{"compound": "reaction Ru(dmpd)2* + H* → Ru(dmpd)* + Hdmpd* on Ru(10-15)", "system": "Hdmpd: 2,4-dimethyl-1,3-pentadiene, dmpd: 2,4-dimethylpentadienyl", "method": "optB88-vdW//rev-vdW-DF2", "remark": "this method puts whole depositions too far uphill", "reaction energy (each species adsorbed separately) [eV]": -1.90}